Computed values

When SrOCl (C2/m) is calculated with r²SCAN+D3(BJ) (remark: doubtful: it relaxed to a cell whose proportions differ from the given one's by over 8%), the formation energy is -2.50 eV/atom. When monoclinic HfZrTi<sub>2</sub>N<sub>2</sub> (Pm, monoclinic) is calculated with DFT-HSE06, the formation energy is -1.31 eV/atom. We ran rSCAN on TaNb5C6 (P-6) (remark: doubtful: it includes the strain energy of another functional's geometry) and found that its formation energy is -0.23 eV/atom. When orthorhombic BaPb<sub>2</sub>S<sub>3</sub> (Immm, orthorhombic) is calculated with DFT-r2SCAN, the formation energy is -1.27 eV/atom.